Within PET-OMAD-S (machine-learned potential), B₁₂AsP in #160 is found to have a direction-averaged lattice contribution to the thermal conductivity at 300 K of 96.93 W/m-K, a lattice thermal conductivity perpendicular to the c axis at 300 K of 99.63 W/m-K, a κ_ph ∥ c at 300 K of 91.53 W/m-K and a κ_l,avg (300 K, no isotope scattering) of 104.9 W/m-K.
As measured, MgSiO3 (enstatite, Pbca) at ambient pressure has a thermal conductivity of 4.5 W/(m K) (298 K, average of literature measurements, mostly 20-35 C), a thermal conductivity of 4.34 W/(m K) (293 K) and a thermal conductivity of 4.47 W/(m K) (293 K). Within PET-OMAD-S (machine-learned potential), MgSiO3 in R32 (at 6 GPa) is found to have a direction-averaged lattice contribution to the thermal conductivity at 300 K of 20.08 W/m-K, a lattice thermal conductivity perpendicular to the c axis at 300 K of 17.40 W/m-K, a κ_ph ∥ c at 300 K of 25.43 W/m-K and a κ_l,avg (300 K, no isotope scattering) of 20.34 W/m-K.